crystal & space group & system & functional & remark & result \\
\hline
Ca2Pd3AuIn2 & P3m1, #156 & XPS Au 4f signal, reference: gold, in space group 225 & r2SCAN & - & binding energy below the Fermi energy 84.53 eV; core-level shift (CLS) 0.53 eV; initial-state contribution to the core-level shift 0.45 eV; final-state screening contribution to the chemical shift 0.07 eV \\
BaSrMgTe3 & Pnma, #62 & - & r2SCAN+rVV10 & - & mean Ba on-site force constant 58 N/m; mean Sr on-site force constant 49 N/m; mean Mg on-site force constant 79 N/m; mean Te on-site force constant 70 N/m \\
Cu2HgSnSeS3 & Cm, #8 & p-type carriers & r2SCAN+SOC & The undoped crystal's own electrons and holes change the coefficient by 10 μV/K or more up to 10¹⁹ per cm³ at 300 K, up to 10²⁰ at 600 K and up to 10²⁰ at 900 K, and the second set's often at heavier doping and lower temperature too. Those values, of which some even have their sign reversed, hang on the gap, and on giving electrons and holes the same relaxation time. r2SCAN usually makes a gap too narrow. HSE06 gives these bands a gap of 0.62 eV & thermoelectric power at 600 K and a carrier density of 1e+18 cm⁻³ -45 μV/K; thermoelectric power at 600 K and a carrier density of 1e+19 cm⁻³ 12 μV/K; thermoelectric power at 600 K and a carrier density of 1e+20 cm⁻³ 238 μV/K; thermoelectric power at 600 K and a carrier density of 1e+21 cm⁻³ 124 μV/K \\
Zr4O5N2 & I4cm & - & r2SCAN & - & Zr RMS displacement per axis at 0 K 0.032 Å; O RMS displacement per axis at 0 K 0.053 Å; N RMS displacement per axis at 0 K 0.051 Å \\
ScV2O6 & Cm & - & r2SCAN+U & - & vibrational free energy F_vib at T = 50 K 73 meV/atom; vibrational free energy F_vib at T = 100 K 72 meV/atom; vibrational free energy F_vib at T = 200 K 64 meV/atom; vibrational free energy F_vib at T = 298 K 49 meV/atom; vibrational free energy F_vib at T = 600 K -32 meV/atom; vibrational free energy F_vib at T = 1000 K -194 meV/atom \\
zinc-blende MnSe & F-43m, #216 & - & r2SCAN and HSE06 & - & highest longitudinal piezoelectric constant e 0.09 C m⁻²; largest longitudinal piezoelectric charge coefficient 2.3 pC/N; largest shear piezoelectric strain coefficient 4.0 pC/N; absolute value of the hydrostatic piezoelectric charge coefficient 0.0 pC/N; maximum longitudinal piezoelectric voltage coefficient 33.2 mV m/N; largest squared electromechanical coupling coefficient for thickness vibration 0.2 % \\
CsTmSiS4 & P212121, #19 & at 600 K & r2SCAN+rVV10 & - & median mean free path of heat-carrying phonons 5.2 nm; median group velocity of heat-carrying phonons 1.5 km/s; τ_median of heat-conducting phonons 3.6 ps \\
AgBiCr2O8 & I-4, #82 & conduction-band electrons & r2SCAN+SOC & The undoped crystal's own electrons and holes change the coefficient by 10 μV/K or more up to 10¹⁸ per cm³ at 900 K, and the second set's often at heavier doping and lower temperature too. Those values hang on the gap, and on giving electrons and holes the same relaxation time. r2SCAN usually makes a gap too narrow. HSE06 gives these bands a gap of 2.28 eV & thermoelectric power at 900 K and a carrier density of 1e+18 cm⁻³ -737 μV/K; thermoelectric power at 900 K and a carrier density of 1e+19 cm⁻³ -589 μV/K; thermoelectric power at 900 K and a carrier density of 1e+20 cm⁻³ -392 μV/K; thermoelectric power at 900 K and a carrier density of 1e+21 cm⁻³ -193 μV/K \\
Ag2P2O5F2 & C2/c & - & r2SCAN and r2SCAN+rVV10 & - & high-frequency dielectric constant 2.82; ionic dielectric constant 3.08; optical refractive index 1.68; birefringence 0.084; optical reflectivity at photon energies below E_g 0.064; electronic polarizability α_e 12.9 Å³ per formula unit \\
Ti2Ni2AlSb & I-42d, #122 & - & r2SCAN+SOC & The undoped crystal's own electrons and holes change the coefficient by 10 μV/K or more up to 10¹⁹ per cm³ at 600 K and up to 10²⁰ at 900 K, and the second set's often at heavier doping and lower temperature too. Those values, of which some even have their sign reversed, hang on the gap, and on giving electrons and holes the same relaxation time. HSE06 gives these bands a gap of 0.79 eV & 600 K intrinsic carrier concentration 8.4e+17 cm^-3; 900 K intrinsic carrier concentration 1.5e+19 cm^-3 \\
VPt & P4/mmm & at 300 K & r2SCAN & - & 50% quantile of the κ_L-weighted phonon frequency distribution for a 100 nm grain size 117 cm^-1; 90% quantile of the κ_L-weighted phonon frequency distribution for a 100 nm grain size 205 cm^-1 \\
WMoSe4 & P-6m2 & - & r2SCAN+rVV10 and r2SCAN & signs depend on the cell's orientation & piezoelectric coefficient e22 -0.43 C m⁻² \\
Ca2Pt3Zn & R-3m, #166 & - & r2SCAN & - & T_c (μ* = 0.10) 0.00 K; T_c (μ* = 0.16) 0.00 K \\
cubic CsMnF3 & - & - & r2SCAN+U & - & c_V(298 K) 0.469 J/(g K) \\
Mn(SeO3)2 & P21/c, #14 & at 600 K & r2SCAN+U & - & median group velocity v_g of the heat carriers in the most thermally resistive direction 1.8 km/s; median relaxation time of heat-carrying phonons along the lowest-κ direction 11 ps \\
Ga5P3Te3 & Pmm2, #25 & at 300 K & r2SCAN+rVV10 & - & wavenumber below which vibrational modes carry 50% of the heat current 54 cm^-1; wavenumber below which vibrational modes carry 90% of the heat current 111 cm^-1 \\